Calculated properties

Q: What does PBE0@PBE give for a freestanding sheet of Zn2PI (constrained to the Zn2PBr lattice)?
A: The calculated bandgap energy is 2.9 eV.

Task: estimate the HSE06@PBE result for MgSnO2 in P4mm.
Answer: calculated bandgap energy 2.4 eV

Q: What does GGA-PBEsol give for HfZrSi2O8 in I-4m2?
A: The calculated bandgap energy is 4.8 eV.

Task: estimate the PBE0@PBE result for a freestanding sheet of PbSeO3 (lead selenite) (biaxially strained in plane by +3%).
Answer: calculated bandgap energy 5.5 eV

Task: estimate the LDA (VWN) result for SnC (tin carbide) in P6_3mc.
Answer: calculated bandgap energy 0.9 eV

Q: What does HSEsol give for H2YGaO4 in Pm (-1% biaxial strain parallel to (001))?
A: The calculated bandgap energy is 4.8 eV.

Task: estimate the HSE06@PBE result for BaAl2HfO6 in P4/mmm (on the lattice of PbAl2HfO6).
Answer: calculated bandgap energy 3.9 eV

Task: estimate the optB88-vdW result for CuBiTeCl2 in Cmcm.
Answer: calculated bandgap energy 1.2 eV

Task: estimate the GGA-PBE result for HfZrSi2 in P21/c.
Answer: calculated bandgap energy 0.0 eV

Task: estimate the HSE result for Pb2InVO6 in Pmm2.
Answer: calculated bandgap energy 2.3 eV

Task: estimate the LDA result for Sr2ZrTiO6 in P4/mmm (P = 15 GPa).
Answer: calculated bandgap energy 2.5 eV

Q: What does PBE0@PBE give for Zn2Sn3O8 in C2/m?
A: The calculated bandgap energy is 4.0 eV.

Task: estimate the LDA result for InAlO2 in R-3m.
Answer: calculated bandgap energy 0.0 eV

Q: What does PBEsol+D3(BJ) give for Zn2PCl in P3m1 (+2% biaxial strain parallel to (0001))?
A: The calculated bandgap energy is 0.0 eV.

Task: estimate the HSE06@PBE result for Zn2SSe in P3m1.
Answer: calculated bandgap energy 2.5 eV

Q: What does PBE0 give for HfSnS2Se2 in P3m1 (-3.6% biaxial strain parallel to (0001), zero out-of-plane strain)?
A: The calculated bandgap energy is 1.5 eV.